compound, space group, functional, average interband ε2 from 800 to 2500 nm, ⟨σ_abs⟩/V over the 700–1350 nm band for a small sphere in H₂O [μm² per μm³], ⟨σ_abs⟩/V over the 400–700 nm band for a small sphere in H₂O [μm² per μm³]
MgPtSn, P-62m, r2SCAN meta-GGA, 42.4, 4.1, 20.6
tetragonal Zr-Tc compound Zr₁₃Tc₂, No. 87, r2SCAN meta-GGA, 51.5, 4.8, 12.2
tetragonal Ag-Zn-In compound Ag₂ZnIn₇, No. 139, r2SCAN meta-GGA, 86.7, 1.7, 6.7
trigonal potassium oxide (K₆O), No. 164, r2SCAN meta-GGA, 6.5, 55.7, 35.3
Li4CuZnSi2, P-6m2, r2SCAN meta-GGA, 12.7, 8.7, 14.4
In6Ga, Pbcm, r2SCAN meta-GGA, 109.3, 0.9, 4.0
tetragonal yttrium tin sulfide (Y₅SnS₄), No. 87, r2SCAN+rVV10, 10.6, 19.5, 21.5
orthorhombic Fe-Pd compound Fe₂Pd₃, No. 63, r2SCAN meta-GGA, 29.3, 5.4, 12.9
trigonal bismuth tin telluride (BiSn₃Te₂), No. 164, r2SCAN+rVV10, 56.6, 2.9, 13.9
monoclinic Ta-Zn-Al compound Ta₃Zn₂Al₁₀, No. 12, r2SCAN meta-GGA, 24.5, 2.9, 7.4
orthorhombic scandium silicide (Sc₃Si₅), No. 43, r2SCAN meta-GGA, 34.9, 4.4, 12.2